{"compound": "Fr2SeBr6", "space_group": "Fm-3m", "method": "r²SCAN+rVV10", "crystal density [g/cc]": 5.29, "energy above the lowest-energy combination of other phases [meV per atom]": -93}